Computed values

TlBiS$_{2}$ (thallium bismuth sulfide) (space group R$\bar{3}$m, no. 166), based on the r²SCAN-rVV10 crystal structure by G0W0@r2SCAN -> calculated smallest direct gap 0.99 eV [measured: band gap = 0.4 eV]
calomel (mercurous chloride) by hybrid DFT (HSE06) -> calculated smallest direct gap 4.34 eV
pyrite-type manganese disulfide by BEEF-vdW -> calculated smallest direct gap 0.93 eV
antifluorite sodium selenide, based on the r²SCAN-rVV10 crystal structure by evGW0 -> calculated smallest direct gap 4.49 eV
α-tin monoxide by r2SCAN0 -> calculated smallest direct gap 3.65 eV [measured: smallest direct gap = 2.5 eV]
Cs4Ge(P2Se6)2 (space group Pca21), on the r2SCAN+rVV10 structure by HSE06 with spin-orbit coupling -> calculated smallest direct gap 2.09 eV
rock-salt barium sulfide by r2SCAN+rVV10 -> calculated smallest direct gap 2.61 eV [measured: smallest direct gap = 3.94 eV (NaCl structure, 2 K, at X)]
Cl$_{2}$NbS$_{2}$ (space group C2/m, no. 12), based on the r²SCAN-rVV10 crystal structure by B3LYP (remark: it relaxed far from the starting structure) -> calculated smallest direct gap 2.82 eV
GdCd4O(BO3)3 (space group Cm), on the r2SCAN structure by mBJ -> calculated smallest direct gap 3.75 eV
δ-Er2S3 (space group P21/m), on the r2SCAN structure by B3LYP (remark: 4f levels left out) -> calculated smallest direct gap 2.77 eV [measured: band gap = 2.58 eV (monoclinic, single crystal)]
FeSi-type OsSi (space group P213), on the r2SCAN structure by QSGW -> calculated smallest direct gap 0.83 eV [measured: band gap = 0.34 eV (cubic FeSi type, 300 K)]
orthorhombic zinc silicon nitride by hybrid DFT (HSE06) -> calculated smallest direct gap 5.16 eV
zircon-type lutetium orthovanadate (space group I4$_{1}$/amd, no. 141), at the r²SCAN equilibrium geometry by LC-ωPBE -> calculated smallest direct gap 9.94 eV [measured: band gap = 3.8 eV (single crystal)]
Na$_{2}$S$_{6}$Sn$_{2}$Zn (space group Fdd2, no. 43) by DFT (PBE) -> calculated smallest direct gap 1.68 eV [measured: band gap = 2.71 eV (orthorhombic)]
BiPS4 (space group Ibca), on the r2SCAN+rVV10 structure by HSE06 with spin-orbit coupling -> calculated smallest direct gap 1.87 eV
PbO-type iron telluride by DFT (r2SCAN) -> calculated smallest direct gap 0.58 eV